Simulation summary

DFT (r2SCAN) run on Ag3Au12In in P-6m2 finished: density of states at the Fermi level = 0.30 per eV per atom
DFT (r2SCAN) run on Fe7Nb6 mu phase finished: density of states at the Fermi level = 0.80 per eV per atom
DFT (r2SCAN) run on Zn6TiZr2 in P6/mmm, #191 finished: density of states at the Fermi level = 0.68 per eV per atom
DFT (r2SCAN) run on Al2TaTi3C2 in P3m1, #156 finished: density of states at the Fermi level = 0.34 per eV per atom
DFT (r2SCAN) run on Cu2Pd5V in Pbam, #55 finished: density of states at the Fermi level = 0.58 per eV per atom
DFT (r2SCAN) run on La2Mg5Ag3 in Cmc21 finished: density of states at the Fermi level = 0.68 per eV per atom
DFT (r2SCAN) run on CaNiGeN in P4/nmm finished: density of states at the Fermi level = 0.26 per eV per atom
DFT (r2SCAN) run on ZnAu4MgSc2 in R-3m, #166 finished: density of states at the Fermi level = 0.46 per eV per atom
DFT (r2SCAN) run on CuMg2Ca in Cmcm, #63 finished: density of states at the Fermi level = 0.48 per eV per atom
DFT (r2SCAN) run on Pd5Ba2Sb in I4mm, #107 finished: density of states at the Fermi level = 0.48 per eV per atom
r2SCAN+rVV10 run on CaSb3 in C2/m, #12 finished: density of states at the Fermi level = 0.18 per eV per atom
DFT (r2SCAN) run on BaNiRhSn2 in I-4m2 finished: density of states at the Fermi level = 0.70 per eV per atom
DFT (r2SCAN) run on Ga5Mg in C2/m, #12 finished: density of states at the Fermi level = 0.33 per eV per atom
DFT (r2SCAN) run on VFeZn in P3m1 finished: density of states at the Fermi level = 0.53 per eV per atom
DFT (r2SCAN) run on BeCu12La in Fm-3c, #226 finished: density of states at the Fermi level = 0.36 per eV per atom
DFT (r2SCAN) run on Sc4HfGa5 in P4/mmm finished: density of states at the Fermi level = 0.58 per eV per atom